Computed values

compound, symmetry, case, functional, remark, result
alpha-quartz silicon dioxide, "P3221, trigonal", "Mg–Mg defect pair (MgSi–MgSi), lowest-energy configuration for each charge state", DFT (r2SCAN), depends on the cell's size; not checked against measurements, lowest principal value of the elastic dipole (positive if it expands the crystal) (charge 0) -3.4 eV; middle principal value of the elastic dipole (positive if it expands the crystal) (charge 0) 5.5 eV; highest principal value of the elastic dipole (positive if it expands the crystal) (charge 0) 11.4 eV
ZB gallium(III) arsenide, -, "Sn–vacancy defect pair (SnGa–VGa), charge -1, spin 1/2, about C1 symmetry, nucleus: As with 3 Ga at 2.45 to 2.46 Å, with the most spin", hybrid DFT (HSE06), probably depends on the cell's size; sensitive to the k-mesh, net spin on the atom (in its Voronoi cell) 0.465 electrons; net s spin on the atom (in its PAW sphere) 0.021 electrons; net p spin on the atom (in its PAW sphere) 0.233 electrons; net d spin on the atom (in its PAW sphere) -0.001 electrons
wurtzite aluminium nitride, -, "Mg–Sc defect pair (MgAl–ScAl), charge 0, spin 1/2, about Cs symmetry, nucleus: Mg with 4 N at 1.99 to 2.21 Å, part of the defect, 2.21 Å from the atom with the most spin", PBEsol on HSE06 geometries, -, quadrupole coupling eQVzz/h of ²⁵Mg 16.2 MHz; net spin on the atom (in its Voronoi cell) 0.017 electrons
a-InGaO (In:Ga = 1:2), -, "In atom (bonded to 6 O; 3.31 Å from the defect) at interstitial H (charge -1; as H on metal; nearest metals Ga at 1.7 Å, In at 1.9 Å, Ga at 3.0 Å, Ga at 3.3 Å and In at 3.3 Å)", DFT (r2SCAN), "such values missed their lab check, which had only other elements; a learned potential made the glass; usually not the lowest form at this charge", quadrupole coupling C_Q of ¹¹⁵In -300 MHz; field-gradient asymmetry η 0.29
monoclinic hafnium dioxide, -, "Rh replacing Hf (RhHf), charge +1, spin 1, about C1 symmetry, nucleus: O with 1 Rh at 2.09 Å and 3 Hf at 2.17 to 2.30 Å, 2.09 Å from the atom with the most spin", hybrid DFT (HSE06), -, net p spin on the atom (in its PAW sphere) 0.014 electrons
Al2O3/In0.5Ga0.5As(110) with Ga_As near the interface, -, "In0.5Ga0.5As side of interface 1 (upper (110) face, against Al2O3), 3.1 Å deep, coordinated by 2 Ga + 2 In", hybrid DFT (HSE06), one site in one model; one charge is only metastable; this method missed its lab check, transition level above valence band of In0.5Ga0.5As (0/-2) 0.83 eV; transition level below conduction band of In0.5Ga0.5As (0/-2) -0.31 eV; transition level above valence band of amorphous Al2O3 (0/-2) 4.91 eV; transition level below conduction band of amorphous Al2O3 (0/-2) 0.53 eV; transition level above valence band of In0.5Ga0.5As (-1/-2) 0.75 eV; transition level below conduction band of In0.5Ga0.5As (-1/-2) -0.23 eV
O_i in the interfacial region of SiO2 on Si(110), -, "0.9 Å into the amorphous SiO2 from interface 2, bonded to 2 Si at charge 0", HISS, one site in one model; shallow levels aren't counted; the defect moves or rebonds away from this site, stable charge across the gap of Si 0.00 e
Si3H8 adsorbed on Si-terminated tetragonal WSi2(112) precovered with 9.6 CO per nm², -, 1.24 nm² cell, r²SCAN+rVV10//rev-vdW-DF2, the same calculation in rev-vdW-DF2 missed its lab check on clean surfaces; the surface itself rearranges; the layer rearranges into a lower form than its reference; the layer has a lower arrangement that the search missed; the search may have missed a lower arrangement of the layer; may include a further rebuilding of the surface; the layer is metastable, adsorption energy (negative if bound) -0.41 eV; change in adsorption energy from the clean surface (positive if weaker) 0.12 eV
adsorbate-free Mo(110), -, "one impact of a neutral 75 eV Ar atom, normal incidence, impact parameter 0.87 Å to a topmost Mo and 0.84 Å to a second Mo 2.1 Å below the top, T = 0 K, at maximum force on the projectile", r²SCAN molecular dynamics, "one trajectory, not a mean", "force on the projectile 116.3 eV/Å; distance from the projectile to the nearest Mo atom 1.36 Å; depth of the projectile (below the host's highest atom, negative above it) -0.90 Å; kinetic energy of the projectile 36.67 eV"
α-Al2O3, R-3c, "Zr on Al's site next to interstitial H, charge +1, spin 1/2, about C1 symmetry, nucleus: Al with 6 O at 1.88 to 1.94 Å and 1 H at 1.95 Å, 1.95 Å from the atom with the most spin", DD-PBE0 on HSE06 geometries, this charge is never the stable one, quadrupole coupling eQVzz/h of ²⁷Al 1.15 MHz; net spin on the atom (in its Voronoi cell) -0.004 electrons
hexagonal titanium silicocarbide, "P63/mmc, hexagonal", "Ag diffusion via vacancies, replacing silicon, with a silicon-site vacancy as its partner", optB86b-vdW on r²SCAN geometries, the same calculation in r2SCAN missed its lab check; diffusion in real samples may be far faster, activation energy of diffusion with equilibrium vacancies (against bulk Si) 3.00 eV
baddeleyite (zirconium oxide), -, "Ca–vacancy defect pair (CaZr–VO), charge -1, spin 1/2, on the O site with 3 Zr at a mean 2.09 Å, about C1 symmetry, nucleus: Zr with 6 O at 2.04 to 2.26 Å, with the most spin", hybrid DFT (HSE06), "hardly checked against measurements for such a metal; much of the isotropic part may be the PAW potential's error; the isotropic part is numerically unsure by about 3 MHz; the orbital term is left out, and may be large; the isotropic part lacks core polarization", isotropic ⁹¹Zr hyperfine coupling a -92.9 MHz